We ran r²SCAN+rVV10 on Rh on the Ge site in cristobalite-like GeSe2 (space group I-42d) and found that its nearest-neighbour distance d_NN of Rh (neighbour: Se), charge +1 is 2.33 Å, its off-center displacement of Rh (charge state +1) is 0.02 Å, its nearest-neighbour distance d_NN of Rh (neighbour: Se), charge 0 is 2.35 Å, its off-center displacement of Rh (charge state 0) is 0.24 Å, its nearest-neighbour distance d_NN of Rh (neighbour: Se), charge -3 is 2.40 Å and its off-center displacement of Rh (charge state -3) is 0.58 Å.